First-principles data

Task: estimate the r2SCAN meta-GGA result for a (001)-oriented surface of orthorhombic SrZn (Pnma, no. 62).
Answer: surface formation energy 0.56 J/m^2

Task: estimate the r2SCAN meta-GGA result for rhombohedral Hf12TiN7 (R-3, no. 148).
Answer: density 12.80 g/cc, crystal binding energy relative to isolated atoms 7.08 eV per atom and density of states at the Fermi level 0.459 per eV per atom

Task: estimate the r2SCAN meta-GGA result for a neutral S-site vacancy in tetragonal palladium sulfide (S-rich).
Answer: E_form 2.76 eV

Q: What does r2SCAN meta-GGA give for a (101)-oriented surface of orthorhombic HoRuGe (Pnma, no. 62) (remark: on (101), C next to Ho and Ru, H to Ru)?
A: The r2SCAN CH4* dissociation barrier is 0.58 eV, the r2SCAN CH4(g) dissociative chemisorption barrier is 0.335 eV and the r²SCAN transition state energy for dissociative chemisorption of CH4 is 0.33 eV.

Task: estimate the r2SCANh result for Ba8Cr7SbF40 (P1) (remark: the magnetic order is undecided).
Answer: net magnetization 0.05 μB per atom

Q: What does r2SCAN meta-GGA give for a (011)-oriented surface of triclinic Bi8In4Nb3ReO28 (P1, no. 1)?
A: The surface formation energy is 0.72 J/m^2.

Task: estimate the r2SCAN meta-GGA result for triclinic TiGe4O10 (P-1, no. 2).
Answer: average volume per atom 9.5 A^3/atom

Task: estimate the HSE06 hybrid DFT result for YWO4Br (P-1).
Answer: enthalpy of formation -2.59 eV per atom

Task: estimate the r2SCAN+rVV10 result for tetragonal U8CuSb8Te7 (I4mm, no. 107).
Answer: enthalpy of formation -0.76 eV per atom

Q: What does r2SCAN meta-GGA give for Ti5Sb3 (P63/mcm)?
A: The net magnetization is 0.21 μB per atom.

Task: estimate the PBEsol against the same mixture relaxed again result for rhombohedral Zr3N (R-3c, no. 167) (compare: mixture).
Answer: PBEsol decomposition energy ΔE_decomp (compound minus competing-phase mixture) 9 meV per atom

Q: What does r2SCAN, against HSE06's band edges give for interstitial Mg in PtS (P42/m)?
A: The deepest defect level measured from the nearest band edge is 0.08 eV.

Task: estimate the r2SCAN meta-GGA result for a (211)-oriented surface of Heusler ScCu2In.
Answer: surface formation energy 1.50 J/m^2

Task: estimate the r2SCAN meta-GGA result for cubic Nb6OsAl (Pm-3, no. 200).
Answer: density 9.37 g/cc, signed distance to the hull of all other phases (positive above) -13 meV per atom, crystal binding energy relative to isolated atoms 6.59 eV per atom and density of states at the Fermi level 0.71 per eV per atom

Q: What does r2SCAN+rVV10 give for tetragonal YZrSn (P4/nmm, no. 129)?
A: The shear modulus μ is 39 GPa and the elastic modulus is 100 GPa.

Q: What does r2SCAN meta-GGA give for the (001) surface of Hf2ZnSb3 (P-4m2)?
A: The surface formation energy is 0.72 J/m^2.

Task: estimate the HSE06 hybrid DFT result for LiGa3As2Se2 (P-4m2).
Answer: calculated direct band gap 1.72 eV

Task: estimate the r2SCAN+U result for triclinic Mn24Si8O32ClF15 (P1, no. 1).
Answer: shear modulus μ 41 GPa and elastic modulus 110 GPa

Task: estimate the r2SCAN meta-GGA result for Fe6CoSi (R3m).
Answer: shear modulus μ 83 GPa and elastic modulus 216 GPa

Q: What does HSE06 hybrid DFT give for ScInTe3 (Cmc21)?
A: The calculated direct band gap is 1.21 eV and the calculated band gap with SOC is 0.75 eV.

Q: What does r2SCAN+rVV10 give for a (310)-oriented surface of monoclinic Zn2Sn2As3P (C2, no. 5)?
A: The surface formation energy is 0.91 J/m^2.

Q: What does r2SCAN+rVV10 give for orthorhombic In2Te2S (Imm2, no. 44)?
A: The shear modulus μ is 14 GPa and the elastic modulus is 36 GPa.

Task: estimate the r2SCAN meta-GGA result for layered perovskite K2La2Ti3O10.
Answer: calculated direct band gap 2.67 eV

Q: What does a learned potential, on slabs that it relaxed and DFT didn't give for hexagonal Y4AlN3 (P63/mmc, no. 194) (face: (0 0 1))?
A: The average surface energy of the equilibrium crystal shape from slabs relaxed with a machine-learned potential rather than DFT is 1.68 J/m^2, the relative area of the predominant {hkl} family on the equilibrium crystal shape (ECS), from MLIP-optimized slabs without DFT reoptimization is 24 %, the Wulff shape flatness (MLIP-relaxed slabs, no DFT relaxation) is 1, the elongation of the equilibrium crystal shape from slabs relaxed with a machine-learned potential rather than DFT is 1.07, the ECS sphericity from MLFF-relaxed slabs without DFT relaxation is 0.97 and the area fraction of {001} facets in the Wulff shape (MLIP-relaxed slabs, no DFT relaxation) is 10 %.

Q: What does HSE06 hybrid DFT give for Be2GeSiN4 (Pmn21)?
A: The net magnetization is 0.00 μB per atom.

Task: estimate the RPBE result for a (112)-oriented surface of tetragonal TbAu2Al2 (P4/nmm, no. 129).
Answer: RPBE ΔE_ads(*O) -2.131 eV

Task: estimate the r2SCAN meta-GGA result for trigonal Mg2Ti4O9 (P-3c1, no. 165) (remark: the magnetic order is undecided).
Answer: largest atomic magnetic moment 0.36 μ_B, μ_0M_s 0.15 T, modulus of the electron spin polarization P(EF) 99 % and E(lowest non-FM order) − E(FM) 0.0 meV per magnetic atom

Task: estimate the RPBE result for a (001)-oriented surface of tetragonal LaCo2Ge2 (I4/mmm, no. 139).
Answer: RPBE ΔE_ads(*O) -0.81 eV

Task: estimate the r2SCAN meta-GGA result for the (001) surface of BaNb4O6 (P4/mmm).
Answer: ΔE_F* (r2SCAN) -1.947 eV

Q: What does the study of adsorption in BEEF-vdW (on RPBE's structures) give for the (001) surface of MoSi2-type FeAl2 (I4/mmm)?
A: The BEEF-vdW ensemble uncertainty in the O adsorption energy is 0.37 eV, the BEEF-vdW ensemble uncertainty in the N adsorption energy is 0.33 eV and the σ_BEEF-vdW(ΔE_ads(N) − ΔE_ads(O)) is 0.27 eV.

Task: estimate the r2SCAN meta-GGA result for rhombohedral Ba4HfO6 (R-3c, no. 167).
Answer: ε∞ 4.01, min ω_opt(Γ) 47 cm-1 and highest phonon frequency at Γ with the non-analytical term correction 583 cm-1

Q: What does r2SCAN+rVV10 give for a (001)-oriented surface of monoclinic Sr3IrO6 (P21/c, no. 14)?
A: The surface formation energy is 1.24 J/m^2.